Crystal  Space group  Method  Result
AlZn2SbSe2  Imm2, no. 44  DD-RSH-CAM with spin-orbit coupling  calculated bandgap energy 2.02 eV
YZrCN  P4/mmm  DFT-r2SCAN  compression modulus 197 GPa
Zr6Li3O2  P-3m1, no. 164  r²SCAN, with faces that a learned potential relaxed and DFT didn't  nanoparticle formation energy ΔEf at a size of 5 nm, using slab models relaxed only with a machine-learned interatomic potential -0.853 eV/atom
NbSc4C4  C2/m, no. 12  DFT-r2SCAN  shear modulus 108 GPa; elastic modulus 259 GPa
AlCoThH2 (10-12)  P6_3/mmc, no. 194  DFT-r2SCAN  surface formation energy 1.28 J/m²
Ti3MnTe6  R-3, no. 148  DFT-r2SCAN  net magnetic moment μ 0.29 μB per atom
Ru2Hf2La3CaO12 (11-2)  P1, no. 1  DFT-r2SCAN  surface formation energy 1.39 J/m²
GaRu2Er3Ge2 (010)  Cmcm, no. 63  DFT-r2SCAN  r2SCAN-calculated energy of nondissociative adsorption of N2 -1.62 eV